ZrO2 with an amorphous structure, one triplet O2 molecule, lowest-energy site in one cell, centered 2.09 Å from the nearest atom of the pristine glass, shortest O–O contact 2.39 Å; rev-vdW-DF2 on r2SCAN+rVV10 geometries (remark: not checked against measurements; a learned potential made the glass; bonds of the glass change; the search can miss sites where the gas takes an electron or reacts); E_sol (vs. free gas, < 0 if bound) 0.88 eV
the gas-phase addition Ta((CH3)3CN)(N(CH3)2)3 + Si2H6 → Ta(SiH3NC(CH3)3)(N(CH3)2)3(SiH3); ωB97M-V//ωB97X-D3(BJ); Eckart tunneling correction factor for the highest transition state at 100 °C 1; Eckart tunneling correction factor for the highest transition state at 200 °C 1; Eckart tunneling correction factor for the highest transition state at 300 °C 1; Eckart tunneling correction factor for the highest transition state at 400 °C 1